Computed values

Within optB86b-vdW, tetragonal HfZr3Au2 (P4mm) (remark: doubtful: it includes the strain energy of another functional's geometry) is found to have a ΔEf of -0.45 eV per atom.
monoclinic Sr3Au9Ag2 (C2/m) was studied in SCAN+rVV10, where its D(E) averaged from about 0.4 eV below to about 0.4 eV above EF equals 0.264 states/eV per atom.
Within r2SCAN meta-GGA, a Cd dopant on an In site (10-fold site) in hexagonal Zn2In3 (P6_3/mmc) (1/18 substitution) is found to have a D(E) averaged from about 0.4 eV below to about 0.4 eV above EF of 0.349 states/eV per atom.
A Mn dopant on a Ru site in tetragonal RuRhPt2Al4 (P4mm) (1/4 substitution) was studied in BEEF-vdW, where its substitution energy equals 1.38 eV.
Within GGA-PBEsol, orthorhombic CsRbTe3 (Cmc2_1) is found to have a cell volume per atom of 40.9 Å3/atom.
Within r²SCAN+D3(BJ), the triclinic NaSO4(001) surface (P-1) (5.8-Å-thick slab) is found to have a surface energy of 0.36 J/m^2.
Within r2SCAN meta-GGA, a Pd dopant on a Zn site in tetragonal Cu2ZnSnS4 (I-42m) (1/4 substitution) (remark: doubtful: the moment doesn't fit the electron count, so bands are partly filled on this k-mesh) is found to have a net spin magnetic moment per cell of 0.621 μ_B and a highest spin moment of any atom of 0.202 μ_B.
tetragonal MgY2Al (P4/mmm) was studied in AM05, where its D(E) averaged from about 0.4 eV below to about 0.4 eV above EF equals 0.739 states/eV per atom.
the tetragonal Ga5As4Sb(100) surface (I-4m2) (8.1-Å-thick slab) was studied in DFT-LDA, where its electron affinity χ equals 4.09 eV.
Within rVV10, a two-dimensional (2D) nanosheet of monoclinic W2S3Te (Cm) (2L) (remark: doubtful) is found to have an IP of 5.85 eV.
A Sb dopant on a S site (site 3 of 4) in monoclinic Hg2Zn3S4Se (Cm) (1/20 substitution) was studied in optPBE-vdW (remark: doubtful: it includes the strain energy of another functional's geometry), where its substitution energy equals 2.30 eV.
Within r2SCAN meta-GGA, a neutral Ta antisite on the Sn site in trigonal TaSn2 (P3_112) (27-site supercell) is found to have a D(E) averaged from about 0.4 eV below to about 0.4 eV above EF of 0.407 states/eV per atom.
the monoclinic ZrSnO4(001) surface (C2/c) (3.8-Å-thick slab) was studied in HISS, where its theoretical energy band gap equals 5.10 eV.
Within PET-MAD-S 1.6 (machine-learned potential), Pb6TeSe3Br4 (P1) is found to have an isotropic aggregate VS of 1.084 km/s and an elastic Debye temperature θD of 108.3 K.
the hexagonal MoCo5(10-10) surface (P-62m) (3.8-Å-thick slab) was studied in GGA-PBEsol, where its D(E) averaged from about 0.2 eV below to about 0.2 eV above EF equals 1.671 states/eV per atom, its near-EF spin polarization equals -43.66 % and its highest spin moment of any atom equals 1.454 μ_B.
Within r2SCAN meta-GGA, monoclinic Ag3SbS2Se2 (C2) is found to have a unit-cell parameter a of 13.07 Å, a lattice parameter b of 5.902 Å and a cell parameter along the c axis of 5.976 Å.
hexagonal MgCdZnS3 (P6_3mc) was studied in PET-OMAD-S (machine-learned potential), where its min. optical phonon freq. at Γ (imag. as negative) equals 26.34 1/cm.
Within DFT-LDA, the monoclinic Li2CaI4(110) surface (C2/m) (13.0-Å-thick slab) is found to have an electron affinity χ of 2.96 eV.
triclinic Ag2HgGeS2Se2 (P1) was studied in GGA-PBEsol, where its cell volume per atom equals 24.0 Å3/atom.
Within PBE0-1/3, monoclinic Ag2AuGaF6 (C2/m) is found to have a theoretical maximum bandgap in the neighbourhood of the Fermi energy of 4.370 eV and a theoretical HOMO-LUMO energy gap ΔEHL of 4.370 eV.
Within GGA-PBEsol, the (11-20) surface of Al4NP3 (R3m) (7.4 Å film) is found to have an electron affinity χ of 4.16 eV.
Within HSEsol, monoclinic Sr2Ca2Si3GeN4 (Pm) (remark: doubtful: it includes the strain energy of another functional's geometry) is found to have an energy of mixing ΔE_mix (reference states: SrCaGe2N2 and SrCaSi2N2, both in space group P21/m) of 18.62 meV per atom.
Within DD-r²SCANH, Ag substituting for Mg (site 1 of 3) in Mg3CdZn4S8 (P3m1) (1 in 9) (remark: doubtful) is found to have a net spin magnetic moment per cell of 0.000 μ_B and a highest spin moment of any atom of 0.028 μ_B.
A neutral Cl vacancy defect in monoclinic Sb3O4Cl (P2/c) (32-site supercell) was studied in TASK (remark: doubtful: the result may have an error that comes from the set-up or the analysis), where its highest spin moment of any atom equals 0.143 μ_B.